formula & system & functional & remark & quadrupole coupling C_Q of ¹⁷O [MHz] & field-gradient asymmetry η \\
\hline
amorphous InGaZnO4 & O atom (bonded to 2 In, 1 Ga and 1 Zn; 2.75 Å from the defect) at an O vacancy holding two H (charge 0; as two H on metals; the missing O was bonded to 2 Ga and 1 Zn; nearest metals Ga at 1.9 Å, Zn at 2.1 Å, Ga at 2.5 Å, Ga at 3.1 Å and Zn at 3.4 Å) & DFT (r2SCAN) & such values missed their lab check; a learned potential made the glass & -2.57 & 0.53 \\